DFT results

DFT (PBEsol) run on rutile SnO2, point defect Al_Sn, neutral charge state with 1 unpaired electron finished: distance from Al to O (the 6 nearest O) = 1.96 Å